Calculations on the V–W pair (neutral atoms, isolated) (lowest-lying state found, classical elastic scattering, repulsive part of the interaction, vs. relative kinetic energy) with scalar-relativistic r2SCAN (remark: not checked against measurements) yield a diffusion cross-section Q⁽¹⁾ at E = 100 eV of 3.82 Å², a diffusion cross-section Q⁽¹⁾ at E = 300 eV of 2.55 Å², a diffusion cross-section Q⁽¹⁾ at E = 1000 eV of 1.49 Å² and a diffusion cross-section Q⁽¹⁾ at E = 3000 eV of 0.811 Å².

Calculations on vacant O site near the boundary between non-crystalline SiO₂ and non-crystalline InGaZnO₄ (model 2) (site in the amorphous InGaZnO₄ film, 1.2 Å off interface 1, bonds to 1 indium and 2 zinc) with TASK (remark: one site in one model; a metastable level in HSE06; the same calculation in HSE06 missed its lab check) yield a +1/0 CTL referenced to the VBM of amorphous InGaZnO₄ of 1.24 eV.

With PBEsol on rescaled r2SCAN geometries, we obtain for (111) cleavage through a layer of interstitial H in carbon (C) (Fd3̄m, cubic) (H coverage of the plane 18.24 atoms nm⁻² or 1 per primitive 1×1 cell, no net cell charge, cleavage through a 1.54 Å interlayer gap) (remark: not checked against measurements; the guests by themselves already part the crystal) a change in relaxed cleavage energy per hydrogen atom (energy of segregation from the crystal to the cleaved surface, negative means embrittlement) of -3.79 eV, a relative change in relaxed cleavage energy compared with the pristine crystal of -98.5 % and a relaxed W_sep (total for the two surfaces) of 0.168 J/m2.

Calculations on the reaction Hf* + 2 BBr3(g) → [2 B in Hf's place, with 2 Br adsorbed]* + HfBr4(g) at a top Hf atom (originally bonded to 6 O) on bare monoclinic HfO2(-111) (1.31 nm² cell) with ωB97M-V//r2SCAN+rVV10 (remark: not checked against measurements) yield a reaction energy ΔE of the surface conversion of -5.61 eV.